o-hafnium oxide (space group Pca2_1), complex of a tantalum atom occupying a hafnium lattice site and an aluminum atom occupying a hafnium lattice site
functional: r2SCAN meta-GGA
remark: some electrons of Al_Hf–Ta_Hf(-4) may be the host's own; Al_Hf–Ta_Hf(-4) may not be converged; some electrons of Ta_Hf(-3) may be the host's own
binding energy of the complex (positive = bound) for Al_Hf′ + Ta_Hf′′′ → (Al_Hf–Ta_Hf)′′′′: -0.14 eV

CaCu2O4 (space group I4_1/a)
functional: r2SCAN meta-GGA
energy above the ground-state hull: 0.0 meV per atom
energy of cohesion: 4.54 eV per atom
calculated density: 5.02 g/cc

ZnTaO3F (space group P-1), O on F's site
functional: HSE06 hybrid DFT
charge-state transition level (0/+) referenced to the VBM: 0.28 eV
donor ionization energy (0/+): 5.70 eV
acceptor ionization energy (-/0): 1.66 eV
charge-state transition level (-/0) under the CBM: 4.32 eV

ZnAu2F8 (space group P2_1/c), sulfur atom occupying a fluorine lattice site, lattice site 4e (0.44, 0.7, 0.28), growth environment where the defect forms most readily
functional: r2SCAN with HSE06 band edges
formation energy with the Fermi level at midgap: 5.10 eV

ordered zinc blende Si0.5Ge0.5, potassium interstitial migration, singly positive
functional: RPA+ on HSE06's orbitals
E_mig for diffusion in three dimensions: 1.51 eV

LiCa2C3H (space group P4/mbm), Si on C's site, site 4g at 0.36 0.86 0, in the growth that favours it most
functional: r2SCAN with HSE06 band edges
formation energy with the Fermi level at midgap: 1.79 eV

tetragonal perovskite strontium stannate, native oxygen interstitial, optimal growth conditions for forming the defect
functional: r2SCAN with HSE06 band edges
remark: further charges may be stable
E_form at the VBM (q = +1): 1.89 eV
E_form at the VBM (q = 0): 2.62 eV
E_form at the VBM (q = -1): 5.85 eV
E_form at the VBM (q = -2): 8.57 eV

alpha-quartz silica (space group P3_221), interstitial copper
functional: r2SCAN meta-GGA
metastable charge-state transition level (0/+) referenced to the VBM: 5.47 eV

ZrTi2C2 (01-12) surface (space group R-3m), Ti termination above C
functional: r2SCAN meta-GGA
tensile surface stress τ averaged over in-plane directions: 1.9 N/m

Sr4IrO6 (space group R-3c), neutral oxygen-site vacancy, O-rich growth conditions
functional: r2SCAN meta-GGA
formation energy before geometry optimization: 4.84 eV
variation of the total magnetic moment: 0.0 μB

α-quartz germanium dioxide, magnesium atom occupying a germanium lattice site
functional: HSE06 hybrid DFT
remark: the host may rearrange around Mg_Ge(0)
total magnetisation (charge state 0): 0 μB

CoGa0.733Zr0.267 (space group Pm-3m), random alloy
functional: r2SCAN meta-GGA
formation energy from the elements: -0.23 eV per atom